Simulation summary

Bi₆Ti₃TeO₁₈ [P1, triclinic] | DFT-r2SCAN | K/μ 1.47 | longitudinal elastic wave velocity (vl) 4.30 km/s | shear-wave speed cs 2.57 km/s | mean sound velocity vm 2.85 km/s | θ_Debye 359 K | κ_min 0.95 W m-1 K-1